Simulation summary

Compound; Symmetry; Case; Method; Remark; Change in formation energy at a hydrostatic volume change of -1.5% (charge +2, Fermi level at the valence band top) [meV]; Change in formation energy at a hydrostatic volume change of +1.5% (charge +2, Fermi level at the valence band top) [meV]; Change in formation energy at -2% biaxial strain in the (001) plane (charge +2, Fermi level at the valence band top) [meV]; Change in formation energy at +2% biaxial strain in the (001) plane (charge +2, Fermi level at the valence band top) [meV]; Change in formation energy at -1% strain under uniaxial stress along [100] in the most favourable orientation (charge +2, Fermi level at the valence band top) [meV]; Change in formation energy at +1% strain under uniaxial stress along [100] in the most favourable orientation (charge +2, Fermi level at the valence band top) [meV]
rutile tin(IV) oxide; P42/mnm, tetragonal; vacancy–zinc defect pair (Vac(O)–Zn(Sn)), lowest-energy structure taken separately for each charge; HSE; not checked against measurements; 39; -62; -141; -15; -47; -35